crystal	system	theory	remark	Franck–Condon (vertical) transition level from charge +1 to +2, above E_v of a-InGaZnO₄ [eV]	reorganization energy in the final charge state, q = +1 → +2 [eV]	mass-weighted structural difference between the equilibrium geometries in charge states +2 and +1 [amu^½ Å]
model 2 of the a-SiO₂/a-InGaZnO₄ interface with a nearby oxygen vacancy	site with 1 Ga, 2 In and 1 Zn neighbors in amorphous InGaZnO₄, 2.1 Å away from interface 2	HSE06	one site in one model; one charge is only metastable; not converged with the cell's size; a charge may be bound only by the small cell; a lower structure may be missing; this method missed its lab check; includes rebonding	2.06	2.16	18.7